| Compound | Symmetry | Theory | Result |
|---|---|---|---|
| EuMnI4 | P2/m | r2SCAN+U | Néel point 10 K; molecular-field ordering temperature 15 K; bandwidth of spin-wave excitations 2.7 meV; maximum magnon propagation speed 0.40 km s⁻¹; lowest spin-wave speed c_min 0.33 km s⁻¹ |
| Cu2CrSiS4 | I-42m | DFT (r2SCAN) | Néel point 11 K; molecular-field ordering temperature 27 K; Curie-Weiss temperature θCW -55 K; bandwidth of spin-wave excitations 5.3 meV; maximum magnon propagation speed 3.1 km s⁻¹ |